compound & symmetry & method & remark & result \\
\hline
Tl$_{3}$Rb$_{2}$I$_{5}$ & C2/m, monoclinic & r2SCAN+rVV10 & - & band centre from the valence band top (filled shells, I 5p) -1.38 eV \\
Zn$_{3}$Cu$_{4}$Ti$_{2}$ & P$\bar{3}$m1, trigonal & DFT (r2SCAN) & - & mean Bader basin volume (Ti) 10.3 Å³; mean Bader basin volume (Cu) 14.3 Å³; mean Bader basin volume (Zn) 13.7 Å³ \\
TiCrF6 & I4/mmm, No. 139 & r2SCAN+U & Some of its fitted couplings may be false, so none of these values can be relied on & Curie Weiss temperature -3.7 K \\
Ta$_{2}$NiMg$_{2}$O$_{8}$ & C2/c, monoclinic & r2SCAN+U & - & mean field temperature 11 K; Curie Weiss temperature 11 K \\
AlInSe$_{2}$ & C2/c, monoclinic & r2SCAN+rVV10 & - & hole mass (at 12° from the normal to the bc plane) 0.37 m_e; hole mass (along b) 0.38 m_e; hole mass (at 12° from c) 0.68 m_e \\
Mg$_{4}$ScLa$_{5}$ & P4/mmm, tetragonal & DFT (r2SCAN) & - & nearest neighbours (La–Mg) 3.42 Å; nearest neighbours (La–Sc) 3.47 Å \\
Tc$_{4}$Si$_{7}$ & P$\bar{4}$c2, tetragonal & DFT (r2SCAN) & - & distance to the next valence band 0.00 eV \\
Y$_{8}$C$_{3}$NSe$_{3}$ & R$\bar{3}$m, rhombohedral & DFT (r2SCAN) & - & plasma frequency 2.43 eV; rms Fermi velocity 4.55 ×10⁵ m/s; resistivity times mean free path 39.7 ×10⁻¹⁶ Ω m²; lowest plasma frequency 2.01 eV; highest plasma frequency 2.62 eV; resistivity times mean free path along best axis 35.0 ×10⁻¹⁶ Ω m² \\